Task: estimate the DD-RSH-CAM result for manganese at the indium position (Mn_In) in monoclinic InAl₇N₈ in Cm (an ordered alloy) (remark: this charge state isn't settled).
Answer: shortest Mn–N separation, defect charge +4 1.86 Å, displacement of Mn from the lattice site in charge state +4 0.03 Å, shortest Mn–N separation, defect charge +2 1.87 Å, displacement of Mn from the lattice site in charge state +2 0.02 Å, shortest Mn–N separation, defect charge +1 1.90 Å and displacement of Mn from the lattice site in charge state +1 0.04 Å